## HfTa2TiSe8, sheet
HISS results
remark: doubtful: the cell's symmetry or starting geometry may have kept it from a lower structure
vacuum work function: 5.17 eV

## LaZn2GaAl, (100) film, ~10 Å thick ({100} of the parent tetragonal lattice)
GGA-PBEsol results
vacuum work function: 3.90 eV

## tetragonal HfTaSi (space group I4/mmm, No. 139), (001) surface plane, 7.2 Å slab
TASK results
vacuum work function: 2.67 eV

## Ti7Nb3, (100) film, roughly 13 angstroms thick, using the ordered phase's crystallographic axes
GGA-PBEsol results
vacuum work function: 3.82 eV

## Nb2Mo3S7Se3, neutral point defect v_S (site 6 of 7) in a sheet, calculated in a cell of 30 atoms
GGA-PBEsol results
remark: doubtful
vacuum work function: 5.92 eV

## orthorhombic Nb4Pt (space group Fmmm, No. 69), (100) surface plane, 6.9 Å slab
mBEEF results
vacuum work function: 3.74 eV

## monoclinic AuAsTe (space group C2/m, No. 12), (100) surface plane, 17.7 Å slab
HSE06 results
vacuum work function: 4.75 eV

## orthorhombic TiRu3Al2 (space group Cmmm, No. 65), (010) surface plane, 6.3 Å slab
LDA results
vacuum work function: 4.93 eV

## Pd2AuCuSn4, (10-10) film, thickness of about 11 Å, with substitution of the outermost Sn by In
HISS+SOC results
vacuum work function: 4.07 eV

## orthorhombic Zr2CoSi (space group Pmc21, No. 26), (010) surface plane, 10.6 Å slab
optB88-vdW results
vacuum work function: 3.63 eV

## tetragonal Hf2MoPd (space group P4/mmm, No. 123), (110) surface plane, 4.7 Å slab
HSE06 results
vacuum work function: 4.13 eV

## Ba4Sr2Ca3 (space group C2/m), (010) surface, 7.0 Å film
HSE06 results
vacuum work function: 2.51 eV